Calculated properties

| crystal | case | method | remark | result |
|---|---|---|---|---|
| amorphous InGaZnO_x (In/Ga/Zn molar ratio 10/1/1) | 14 O atoms (those within 4 Å of the defect) at an O vacancy (charge 0; the missing O was bonded to 4 In; nearest metals In at 1.8 Å, In at 2.0 Å, In at 2.4 Å, In at 2.7 Å and In at 3.9 Å) | DFT (r2SCAN) | not checked against measurements; a learned potential made the glass | initial-state ⟨E_B(defect) − E_B(no defect)⟩ for the O 1s level of the same atoms 0.05 eV |
| HfO2/SiO2 on (001) Si0.5Ge0.5 coherently strained to silicon | model's 6 O atoms bonded to one Hf and one Si in the amorphous SiO2 on the channel's lower face in a stack | PBEsol on HSE06 geometries | atoms' shifts narrowly missed their lab check; one small model of the interface; the alloy is an ordered stand-in; includes this model's interface dipole | avg. initial-state O 1s CLS w.r.t. the average BE within a-SiO2 on the upper channel face -0.72 eV; minimum initial-state O 1s BE shift vs. the mean BE inside a-SiO2 on the channel's top face -0.83 eV; max. initial-state O 1s BE shift vs. the mean line inside a-SiO2 on the channel's top face -0.55 eV |